DFT results

An O atom (bonded to 1 In, 1 Ga and 2 Zn; 3.38 Å from the defect) at an O vacancy holding two H (charge 0; as two H on metals; the missing O was bonded to 2 In, 1 Ga and 1 Zn; nearest metals Ga at 1.7 Å, Zn at 2.1 Å, In at 2.5 Å, In at 2.8 Å and Ga at 2.9 Å) in InGaZnO4 (amorphous, low density, 5.53 g/cm³) was studied in DFT (r2SCAN) (remark: not checked against measurements; a learned potential made the glass; with the core hole its sign may differ), where its initial-state O 1s core-level shift (CLS) from the mean O binding energy in the defect-free film equals -0.10 eV and its O 1s BE shift (initial state only, same atom, defective minus pristine) equals -0.29 eV.